{"compound": "TaCo5", "space_group": "C2/m, monoclinic", "method": "SOGGA", "energy of formation [eV/atom]": -0.08}